Simulation summary

Ga2SSe2 (space group C2/m) was studied in DFT-r2SCAN, where its atomic volume equals 22 Å^3/atom.
Within DFT-r2SCAN, Al1 B1 Ga4 P4 Sb2 (space group Cm, No. 8) (in the Ga<sub>4</sub>AlBAs<sub>4</sub>Sb<sub>2</sub> lattice) is found to have an average nearest-neighbor distance ⟨d<sub>NN</sub>⟩ of 2.313 Å and an average distance from the P site to its first coordination shell of 2.338 Å.